Within PET-OMat-S (machine-learned potential), ZnAu₂Al (space group P4/mmm) (remark: doubtful: it relaxed to a cell whose proportions differ from the given one's by over 8%) is found to have a formation energy of -0.27 eV/atom.

Within TPSS, K₂PbBr₄ (space group C2/m) (remark: doubtful: it includes the strain energy of another functional's geometry) is found to have a formation energy of -1.49 eV/atom.

ScLuO₃ (space group P6̄m2) was studied in LDA (remark: doubtful: it includes the strain energy of another functional's geometry), where its formation energy equals -3.72 eV/atom.

Lu3RhNi2 (space group P4/mmm) was studied in HSE06, where its formation energy equals -0.66 eV/atom.

ordered Sn₀.₅Ge₀.₃Si₀.₂ (space group Cm) was studied in LDA, where its formation energy equals 0.08 eV/atom.

Within r²SCAN+SOC, Ta₃Pt₄Cu (space group Pmmm) is found to have a formation energy of -0.52 eV/atom.

Within WC, SrPt₂Hg₃ (space group P6/mmm) (remark: doubtful: it includes the strain energy of another functional's geometry) is found to have a formation energy of -0.37 eV/atom.

Within r2SCAN, CdPdAu₆ (space group I4/mmm) is found to have a formation energy of -0.14 eV/atom.